| crystal | case | theory | remark | shortest edge of the pseudocubic cell [Å] | middle edge of the pseudocubic cell [Å] | longest edge of the pseudocubic cell [Å] |
|---|---|---|---|---|---|---|
| monoclinic Hf₀.₅Zr₀.₅O₂, space group P21/c, with Ge substituted on 3.12% of the cation sublattice | unstressed, disorder represented by a single Zr₁₆Hf₁₅GeO₆₄ quasirandom cell | GGA-PBEsol | not checked against measurements | 5.106 | 5.171 | 5.298 |